- low-density amorphous InGaZnO4 (5.24 g/cm³), O atom (bonded to 1 In, 2 Ga and 1 Zn; 3.44 Å from the defect) at an O vacancy (charge 0; the missing O was bonded to 2 In and 1 Zn; nearest metals In at 1.6 Å, In at 1.7 Å, Zn at 2.2 Å, Ga at 3.2 Å and Zn at 3.3 Å): r²SCAN (remark: not checked against measurements; a learned potential made the glass; with the core hole its sign may differ) initial-state O 1s binding energy relative to the average for oxygen in the defect-free film -0.40 eV, ΔEB(O 1s, initial state) with respect to the same site in the defect-free cell -0.19 eV